Calculated properties

With DD-r2SCAN, we obtain for osmium substituting for titanium (OsTi) in rutile (TiO2) (net spin 2 μB at charge 0 and 1 μB at charge -1) (remark: the carrier changes its orbital on the way; depends on the cell's size; the host also self-traps holes; such barriers missed their lab check, and real ones can be far lower) a classical capture barrier from the configuration-coordinate curves (hole capture at charge -1) of 1.91 eV and a Marcus capture barrier (hole capture at charge -1) of 2.03 eV.
Calculations on a vacancy on the O sublattice of MgO (charge +2) with PBEsol (partly with r2SCAN force constants) + T-matrix (remark: not checked against measurements; the defect's scattering is probably a little low; a charged defect's resonance can depend on the cell's size; a lower structure may have been missed; this charge state may not be the stable one) yield a lowest resonant phonon-scattering frequency (sharp or broad, from the scattering phase shifts) of 9.6 THz.
With HISS, we obtain for zinc on the silicon site near the interface of a-SiO2 on a-InGaZnO4 (2.3 Å into the amorphous SiO2 from interface 1, at a site bonded to 4 O, Fermi level at the VBM of amorphous InGaZnO4, against hcp Zn and Si) (remark: one site in one model; includes a wider rearrangement of the stack; not converged with the cell's size; a hybrid's energy for a metal is a doubtful reference; not checked against measurements) a formation energy (charge +2) of 5.33 eV, a formation energy (charge +1) of 6.63 eV and a formation energy (charge 0) of 8.43 eV.
Calculations on an O vacancy with added 2 F (charge 0; 5.5 Å into the amorphous In2O3 from the interface; nearest its centre are In at 1.3 Å, F at 1.4 Å and O at 2.1 Å) in a stack of amorphous HfO2 on amorphous In2O3 with PBEsol on HSE06 geometries (remark: atoms' shifts narrowly missed their lab check; one small model of the interface; includes a wider rearrangement of the stack) yield an initial-state In 3d binding-energy shift caused by the defect (one atom 1.3 Å from the defect's centre) of 0.17 eV, an initial-state O 1s binding-energy shift caused by the defect (one atom 2.1 Å from the defect's centre) of -0.12 eV, an initial-state O 1s binding-energy shift caused by the defect (one atom 2.3 Å from the defect's centre) of 0.06 eV, an initial-state In 3d binding-energy shift caused by the defect (one atom 2.8 Å from the defect's centre) of 0.08 eV, an initial-state O 1s binding-energy shift caused by the defect (one atom 2.8 Å from the defect's centre) of 0.22 eV and an initial-state In 3d binding-energy shift caused by the defect (one atom 3.2 Å from the defect's centre) of 0.04 eV.